DFT results

GdCo2 (Fd-3m)
functional: r²SCAN
magnetic moment per atom: 1.70 Bohr magnetons per atom
expt.: saturation moment per atom = 1.63 μB (C15 cubic Laves)

YCo3B2(11-22) (P6/mmm), nonmagnetic calculation
functional: RPBE
E_surf: 2.08 J m⁻²

HP3-SiS2, substitutional Cl on the S site
functional: the study of a defect (r2SCAN, against HSE06's band edges)
mid-gap defect formation energy in the most favourable chemical-potential limit: 1.32 eV

Mn5Si4O14 (P-1)
functional: r2SCAN+U
bulk modulus B0: 68 GPa

In3Te2 (R-3m), He in an interstitial position
functional: r2SCAN+rVV10
single-atom helium binding energy in the host: -0.83 eV
ΔV_rel(He_i): 10.4 Å^3
M_tot(host cell + one He atom) − M_tot(host cell): 0.00 μ_B

Zn2SiSe4 (I-42m)
functional: HSE06
calculated smallest direct band-gap energy Eg,dir: 3.21 eV
mass per unit volume: 4.63 g/cc
E_hull (compound itself excluded from the hull): 22 meV atom⁻¹

InAl2Sb3 (Cc)
functional: r2SCAN+rVV10
magnetic moment per atom: 0.00 Bohr magnetons per atom

HgMoN2 (P63/mmc), (10-16) surface
functional: r2SCAN+rVV10
E_surf: 1.68 J m⁻²

TaON (C2/m)
functional: r2SCANh
magnetic moment per atom: 0.00 Bohr magnetons per atom

ScNiZn (Pnma)
functional: r2SCAN+rVV10
mean atomic volume: 15.1 Å^3/atom

Li2Zn5Si5O16 (P1)
functional: r2SCAN+U
calculated smallest direct band-gap energy Eg,dir: 3.85 eV

kesterite Cu2BeSnSe4
functional: HSE06+D3
heat of formation: -0.50 eV atom⁻¹

BaAg2SnS4 (I222), neutral S vacancy
functional: r²SCAN
change in total supercell magnetisation on introducing a vacancy: 0.00 μ_B

HeCa16 (Im-3m), nonmagnetic calculation
functional: r²SCAN
mass per unit volume: 1.52 g/cc
cohesive energy: 1.89 eV atom⁻¹
N(EF): 1.039 per eV per atom

Gd2Mo3O12 (P-421m), interstitial B
functional: r²SCAN
single-atom boron binding energy in the host: -0.72 eV
ΔV_rel(B_i): -2.6 Å^3
M_tot(host cell + one B atom) − M_tot(host cell): 1 μ_B

TiSiO4 (F-43m), H in an interstitial position
functional: r²SCAN
single-atom hydrogen binding energy in the host: -1.60 eV
ΔV_rel(H_i): -39.5 Å^3
M_tot(host cell + one H atom) − M_tot(host cell): 1 μ_B